| compound | symmetry | method | lowest ω_opt(Γ) (< 0 if imaginary) [1/cm] |
|---|---|---|---|
| NbSn₃S₅Se₃ | Cm | SevenNet-0 (machine-learned potential) | 34.31 |
| CsHAs2MoO9 | P21/c | PET-OMat-S (machine-learned potential) | 19.51 |